First-principles data

We ran r2SCAN+rVV10 on the band of the rock of CH3 bonded to Si (the 3rd highest in wavenumber of 3 such; one mode per cell) at the reacting site after the step Si-H* + SiMe3(NMe2) → Si-SiMe3* + HNMe2 on 4H-SiC(0001) with 1 ML of H atop the surface Si atoms (1.0 nm² surface cell) (remark: the product may have lower forms) and found that its harmonic wavenumber is 685 cm-1 and its harmonic wavenumber with D in place of H is 512 cm-1.
We ran DFT-PBEsol on the band of the symmetric N-C stretch of CH3 bonded to N (mixed with the rock of CH3 bonded to N; one mode per cell) at the reacting site after the step O-H* + SiMe2(NMe2)2 → O-SiMe2(NMe2)* + HNMe2 on hydroxylated (101) face of α-cristobalite SiO2 with 4.9 OH nm⁻² present as single silanols (1.6 nm² surface cell) (remark: such values missed their lab check in r2SCAN+rVV10; the product may have lower forms) and found that its harmonic wavenumber is 935 cm-1.
We ran r2SCAN+rVV10 on the band of the umbrella of CH3 bonded to C (one mode per cell) at the reacting site after the step Si-H* + Si(nPr)Cl3 → Si-Si(nPr)Cl2* + HCl on H-saturated Si(100)-2×1 (two H per dimer, one on each Si) (1.2 nm² surface cell) (remark: the product may have lower forms) and found that its harmonic wavenumber is 1393 cm-1.
We ran HSE06 at r2SCAN's lattice on the C–H complex (C_Si–H_i) in beta-Si3N4 in P6_3/m (charge +1, C1 symmetry, local vibrational mode: the highest of 5, mainly a stretch of N-H) and found that its harmonic wavenumber is 3639 cm-1.
When the band of the bend of SiH bonded to two Cl and Si (the lower in wavenumber of 2 such; one mode per cell) at the reacting site after the step SiH2Cl2(g) → SiHCl2* + H* (at the two atoms of one dimer (bare Si and bare Si)) on clean Si0.25Ge0.75(001)-2×1 (2.5 nm² surface cell) is calculated with DFT-PBEsol (remark: the product may have lower forms), the harmonic wavenumber is 705 cm-1.
When interstitial C in m-HfO2 (charge +1, C1 symmetry, local vibrational mode: the highest of 2) is calculated with HSE06 at r2SCAN's lattice (remark: its lab check passed, but had no case like this), the harmonic wavenumber is 1059 cm-1.
We ran DFT-PBEsol on the band of the antisymmetric Si-C stretch of CH3 bonded to Si (mixed with the rock of CH3 bonded to Si; 2 modes per cell) at the reacting site after the step O-H* + SiMe3(NMe2) → O-SiMe3* + HNMe2 on OH-terminated amorphous Al2O3 (7.2 OH nm⁻²) (1.1 nm² surface cell) (remark: such values missed their lab check in r2SCAN+rVV10; one small patch, and a learned potential made the glass; the product may have lower forms) and found that its harmonic wavenumber (intensity-weighted mean) is 657 cm-1.
We ran DFT (r2SCAN) on interstitial H in monoclinic ZrO2 in P2_1/c (charge -1, C1 symmetry, local vibrational mode: the 3rd highest of 3) and found that its harmonic wavenumber is 970 cm-1.